## La2Os3Ru (R-3m)
r²SCAN+rVV10 results
density: 13.83 g/cm^3
formation energy ΔEcp relative to the most competing phases: 94 meV/atom
cohesive energy: 6.88 eV per atom
density of states at the Fermi level: 1.08 per eV per atom